First-principles data

- Lu2 O2 S1 [P-3m1]: r²SCAN conduction-band density of states effective mass 1.17 m₀, smallest principal value of the conduction-band effective mass tensor 0.62 m₀, maximum directional electron effective mass 0.78 m₀, vertical energy gap from the conduction band edge to the next band up 2.65 eV, density of states effective mass of holes mdh 2.95 m₀, hole effective mass in the lightest direction 0.69 m₀